4H-silicon carbide, As-Si pair (AsSi–SiC), 4H polytype, charge 0, spin 1/2, on the hexagonal site of C and the quasi-cubic site of Si, about Cs symmetry, nucleus: C with 3 Si at 1.87 Å and 1 As at 1.98 Å, 1.98 Å from the atom with the most spin by DD-PBE0 on HSE06 geometries (remark: this charge is never the stable one) -> isotropic ¹³C hyperfine coupling constant 91.3 MHz, anisotropic ¹³C HFC A$_{aniso}$ (A∥ = A$_{iso}$ + 2A_aniso) 9.57 MHz, atomic spin population (Voronoi partitioning) 0.115 electrons